Calculated properties

Calculations on cubic Mg23Y6S (space group Fm-3m, #225) with DFT-r2SCAN yield a V/N of 24.0 Å^3/atom.

Calculations on tetragonal ZnCaBa2 (space group P4/mmm, #123) with DFT-r2SCAN yield an optical reflectivity R at 450 nm of 54 %, an optical reflectivity R at 550 nm of 55 %, an optical reflectivity R at 633 nm of 65 % and an optical reflectivity R at 650 nm of 66 %.

With r²SCAN+rVV10, we obtain for Sr2Pd2Sb3 (space group Cmcm) a width of the hyperbolic frequency range of 0.00 eV and an average interband contribution to Im(ε) in the 800–2500 nm range of 25.

With DFT-r2SCAN, we obtain for cubic PuSr6O8 (space group Fm-3m, #225) a V/N of 18.0 Å^3/atom.